Calculated properties

Al5Ga3P2Sb6 in Pm; DFT (LDA) (remark: doubtful: it includes the strain energy of another functional's geometry); energy of mixing from Ga4PSb3 and Al4PSb3 in the R3m structure: 9.843 meV/atom